{"compound": "2×1 reconstruction of the clean Si(001) surface", "system": "reaction SnH4(g) → SnH3* + H* (dissociative adsorption) at neighbouring atoms of two dimers in one row (bare Si and bare Si), lateral cell area of 2.36 nm²", "method": "rev-vdW-DF2//r2SCAN+rVV10", "remark": "r2SCAN+rVV10 missed its lab check on barriers; a barrierless path may exist; a state with two lone dangling bonds may have a lower, spin-polarized form", "activation barrier (from the adsorbed state) [eV]": 0.09, "transition-state energy (relative to the separated reactants) [eV]": -0.52, "reverse barrier [eV]": 1.52}
{"compound": "OH-terminated α-cristobalite SiO₂(101), 4.9 single SiOH/nm²", "system": "reaction O-H* + PO(OMe)3 → O-PO(OMe)2* + MeOH (first ligand exchange), lateral cell area of 1.63 nm²", "method": "HSE06-D3(BJ)//r2SCAN+rVV10", "remark": "r2SCAN+rVV10 missed its lab check on barriers", "activation barrier (from the adsorbed state) [eV]": 2.00, "transition-state energy (relative to the separated reactants) [eV]": 0.77, "reverse barrier (from the adsorbed products) [eV]": 1.92}
{"compound": "Si₀.₅Ge₀.₅(100)-(2×1) slab with every dimer atom bonded to a single Cl", "system": "etch step (*Ge)(*GeCl)(*Si)SiCl → the surface without it + SiCl2(g) (SiCl2 leaving, with its neighbour's Cl), A = 1.22 nm² per surface cell", "method": "rev-vdW-DF2//r2SCAN+rVV10", "remark": "r2SCAN+rVV10 missed its lab check on barriers; a lower path may exist; for the first to leave a perfect terrace; one random arrangement of the alloy; the products lie above the transition state; the saddle covers only part of the step", "activation barrier [eV]": 2.67}
{"compound": "a-Si₃N₄ slab terminated by NH₂ (4.3 nm⁻²) and NH (4.3 nm⁻²)", "system": "reaction N-H* + PH3 → N-PH2* + H2, slab cell with a surface area of 1.16 nm²", "method": "r2SCAN+rVV10", "remark": "this method missed its lab check on barriers; its edge-sharing tetrahedra may be unusually reactive; one patch of a glass that a learned potential made; the slab has a lower form", "activation barrier (from the adsorbed state) [eV]": 2.38, "transition-state energy (relative to the separated reactants) [eV]": 2.04}